Simulation summary

DFT-PBEsol run on In4GaN5 in I-4, no. 82, point defect C_N (next to 4 In), site fraction 1/15 (remark: doubtful: the moment doesn't fit the electron count, so bands are partly filled on this k-mesh) finished: M_tot per cell = 0.755 μ_B, maximum spin magnetic moment on a single atom = 0.186 μ_B
DFT (LDA) run on chalcopyrite CuBS2, point defect Ni_Cu, site fraction 1/8 finished: M_tot per cell = 0.998 μ_B, maximum spin magnetic moment on a single atom = 0.603 μ_B
r2SCAN+rVV10 run on ScCd3InO6 in R3m, no. 160, point defect Na_Cd (site 2 of 3), site fraction 1/12 (remark: doubtful: the moment doesn't fit the electron count, so bands are partly filled on this k-mesh) finished: M_tot per cell = 0.778 μ_B, maximum spin magnetic moment on a single atom = 0.184 μ_B
DFT (LDA) run on HgZn4S2Te3 in R3m, no. 160, point defect V_S^0 (site 1 of 2), cell size N_atoms = 40 finished: M_tot per cell = 0.000 μ_B, maximum spin magnetic moment on a single atom = 0.000 μ_B